Calculated properties

We ran rev-vdW-DF2//r²SCAN+rVV10 on CF4 on α-quartz SiO2(0001) with 9.7 geminal silanols per nm² (coverage 0.70 per nm², intact) (remark: the same calculation in r2SCAN+rVV10 missed its lab check) and found that its E_ads (negative for stable adsorption) is -0.15 eV.